PBEsol gives CaLa (P4/nmm) an electronic density of states near the Fermi level (within about 0.2 eV) of 1.277 states/eV per atom.
HSE06 gives Au replacing Si in Lu₂Si₂O₇ (lutetium pyrosilicate) (C2/m, monoclinic) (1 out of 6) a mean dopant-site bond length (CN = 4) of 1.988 Å and a ΔV_atom/V_atom of 3.249 %.
PET-OMat-S (machine-learned potential) gives CoCuFeGeSn (Pmma, orthorhombic) a compression modulus of 117 GPa.
PBEsol gives the BaLa₂Se₃ (101̄0) surface (P3̄m1, trigonal) (7.5-Å-thick slab) a surface energy of 1.20 J/m^2.
MS0 predicts that the CoFePt (100) surface (I4mm, tetragonal) (5.3-Å-thick slab) has an E_vac − EF of 4.76 eV.
mBEEF gives a neutral Mn vacancy in LaMn2Al2C (P4/mmm) (24-atom cell, from the pure elements) (remark: doubtful: it includes the strain energy of another functional's geometry) a defect formation enthalpy ΔHf of 1.44 eV.
r²SCAN predicts that the GaLa₂Rh₂ (110) surface (Cmce, orthorhombic) (5.1-Å-thick slab) has a surface energy of 1.06 J/m^2.
r²SCAN gives the (101̄0) surface plane of MnGe (manganese monogermanide) (P6/mmm, hexagonal) (15.9-Å-thick slab) a net spin moment of 1.26 μB/atom.
r²SCAN predicts that the (11-20) surface of BaCa2Zn2Ga2 (R-3m) (11.4 Å film) has an average nearest-neighbor distance of 2.806 Å, an extent of the slab's atomic coordinates along the surface normal of 9.612 Å and a minimum interatomic distance of 2.480 Å.
MACE-MPA-0 (machine-learned potential) predicts that Co₂Hf₃Si₄ (C2/m, monoclinic) has a ΔEf of -0.77 eV per atom.
MEAM (force field) gives Cu₃Pt₄ (I4/mmm, tetragonal) a minimum optical phonon frequency ω_min at the Γ point (imaginary modes negative) of 48.91 cm-1.
LDA gives BaGe₂Mg₂ (I4/mmm, tetragonal) (remark: doubtful: it includes the strain energy of another functional's geometry) a ΔEf of -0.57 eV per atom.
PBEsol predicts that the Ge₂Hf₂Pd (100) surface (P4/mbm, tetragonal) (13.1-Å-thick slab) has a surface energy of 2.00 J/m^2.
PBEsol predicts that Cr replacing Co in full-Heusler Co₂FeGe (1 out of 16) has a substitutional energy of 0.43 eV.
PBEsol gives Er substituting for Sc in ScAlO3 perovskite (Pnma) (1 in 8) a unit-cell edge length a of 5.239 Å, a lattice parameter b of 7.224 Å, a unit-cell edge length c of 4.948 Å, a mean dopant-site bond length (CN = 8) of 2.337 Å and a ΔV_atom/V_atom of 1.186 %.
LDA predicts that BRu₃Ta (Pm3̄m, cubic) has an electronic density of states near the Fermi level (within about 0.4 eV) of 0.316 states/eV per atom.
r2SCAN+SOC gives the neutral Ag vacancy in AgIn₃Ti₄ (I4/mmm, tetragonal) (32 atoms per supercell) an electronic density of states near the Fermi level (within about 0.4 eV) of 0.989 states/eV per atom.
r²SCAN predicts that the CHf₂Rh₆ (111) surface (Fm3̄m, cubic) (18.3-Å-thick slab) has an average nearest-neighbor distance of 2.189 Å, an extent of the slab's atomic coordinates along the surface normal of 16.00 Å and a minimum interatomic distance of 1.979 Å.
r²SCAN gives the Al₂GeMgN₄ (100) surface (I4̄2m, tetragonal) (4.5-Å-thick slab) a surface energy of 3.72 J/m^2.
PBEsol predicts that Y3Cu2 (Cmmm) has a ΔEf of -0.17 eV per atom.
HSE06 predicts that Cs2AuBr7 (I4/mmm) has a calculated maximum bandgap in the neighbourhood of the Fermi energy of 2.068 eV and a calculated electronic gap between occupied and empty levels of 2.068 eV.
r2SCAN+rVV10 gives Sn₂Te₆Ti (P3̄1m, trigonal) an electronic density of states near the Fermi level (within about 0.4 eV) of 0.727 states/eV per atom.
r2SCAN+SOC gives neutral interstitial Pt in PtScZn (Cmcm, orthorhombic) (36-atom supercell, referenced to the pure elements) (remark: doubtful: it includes the strain energy of another functional's geometry) a defect formation enthalpy ΔHf of 0.83 eV.
PBEsol gives Al₃As₂InSb₂ (P1, triclinic) an electron effective mass m* of 0.07 mₑ.
LDA gives Al₄Ca₂LaSi₄Y (C2/m, monoclinic) (remark: doubtful: it includes the strain energy of another functional's geometry) a mixing enthalpy with respect to P3̄m1 CaLaAl₂Si₂ and P3̄m1 CaYAl₂Si₂ of 5.640 meV/atom.
HSE06 predicts that C₄OZr₈ (P4̄m2, tetragonal) has an electronic density of states near the Fermi level (within about 0.4 eV) of 0.369 states/eV per atom.
RS-DDH predicts that the neutral F vacancy (next to 1 Cl and 5 Cs) in BrClCs₂F₂ (I4mm, tetragonal) (30 atoms per supercell) has a calculated electronic gap between occupied and empty levels of 4.088 eV, a net spin magnetisation per cell of 1 Bohr magnetons and a maximum spin magnetic moment on a single atom of 0.508 Bohr magnetons.
r²SCAN gives neutral interstitial Y in OY₃Zr (Pm3̄m, cubic) (40 atoms per supercell) a greatest distance moved by any host atom of 1.886 Å.
LDA gives Bi replacing Se (next to 3 Pd) in a sheet of PdSe₃Sn (1 out of 12) (remark: doubtful) an E_vac − EF of 5.53 eV.
PBEsol gives the FeNi₂Pt (100) surface (I4/mmm, tetragonal) (5.5-Å-thick slab) an E_vac − EF of 4.92 eV.
MACE-MPA-0 (machine-learned potential) predicts that Pd3Pt3Ge8 (P2/m) has a compression modulus of 111 GPa.
PBEsol predicts that In₅P₄Sb (Cm, monoclinic) has a ΔEf of -0.16 eV per atom.